{"compound": "bare W(110) versus amorphous SiO2 with 4.1 OH per nm²", "system": "initial uptake of (tert-butylimido)tris(dimethylamido)tantalum after the inhibitor aniline (100 Pa; a full layer wherever it stays), precursor at 10 Pa", "method": "transition-state theory on r²SCAN+rVV10 (no better than guessing on published processes)", "remark": "this method missed its lab check on sticking probabilities; first steps on ideal surfaces, not a film's selectivity; one patch of a glass that a learned potential made; the slab has a lower form; this approach missed its lab check on selectivity; uptake on W(110) is rough", "log10[uptake rate on W(110) / uptake rate on SiO2] at 150 °C": -1.8, "log10[uptake rate on W(110) / uptake rate on SiO2] at 250 °C": -3.5, "log10[uptake rate on W(110) / uptake rate on SiO2] at 350 °C": -4.5}